Q: What does r²SCAN+rVV10 give for a free-standing rutile (P42/mnm) GeO2(110) slab with 4 cation layers (at -2% biaxial strain, bare) (remark: not checked against measurements)?
A: The in-plane stress along the cell's 2.82 Å edge (of the equally strained bulk crystal, positive if tensile) is -15.40 GPa, the in-plane stress perpendicular to the cell's 2.82 Å edge (of the equally strained bulk crystal, positive if tensile) is -15.85 GPa, the in-plane shear stress magnitude along the cell's 2.82 Å edge (of the equally strained bulk crystal) is 0.00 GPa, the surface stress along the cell's 2.82 Å edge (positive if tensile) is 4.89 N/m, the surface stress perpendicular to the cell's 2.82 Å edge (positive if tensile) is -0.01 N/m and the magnitude of the shear surface stress along the cell's 2.82 Å edge is 0.00 N/m.